Computed values

[HSE] Fe-Pt-Pd-Ni compound Fe₅PtPdNi₃ in P4mm, tetragonal: magnetic moment per atom = 1.88 μB per atom
[rVV10] vanadium tin sulfide VSnS₄ in P2/c, monoclinic, neutral sulfur vacancy (next to 2 Sn and 1 V), 24-atom cell (remark: doubtful: this method may have relaxed the cell to another structure than the given one): density of states N(E) averaged over approximately EF ± 0.4 eV = 0.400 states/eV per atom, spin polarization P close to the Fermi level = 21.84 %, total spin moment per cell = 1.959 Bohr magnetons, highest spin magnetic moment among all atomic sites = 1.179 Bohr magnetons
[GGA-PBEsol] cesium cadmium nickel fluoride Cs₂CdNiF₆ in Fm-3m, cubic, zinc dopant on a cadmium site, 1 in 4 (remark: not the ground state): a = 8.535 Å, ⟨d⟩ from the doped site to its 6 NNs = 2.117 Å, change in average atomic volume = -1.861 %
[r²SCAN+SOC] Ta-Nb compound Ta₃Nb₅ in Im-3m, cubic: average volume per atom = 18.0 Å³/atom
[GGA-PBEsol] Sr-Rh-Ga-Sn compound Sr₂Rh₄Ga₃Sn in P-4m2, tetragonal, neutral antisite tin on the gallium sublattice (4-fold site), 30-atom cell, from the pure elements: E_form = 0.06 eV
[HSE] W-Cr compound WCr₂ in P6₃/mmc, hexagonal, (10-10) facet, 12.4 Å film: calculated electronic band gap = 0.00 eV
[DFT-LDA] Ti-Mo-Ir compound Ti₄MoIr₅ in P4/mmm, tetragonal (remark: doubtful: it includes the strain energy of another functional's geometry): formation energy per atom = -0.73 eV/atom
[GGA-PBEsol] AsCa₂PSn₂(110) in P4mm, tetragonal, 8.9 Å film: density of states N(E) averaged over approximately EF ± 0.2 eV = 0.220 states/eV per atom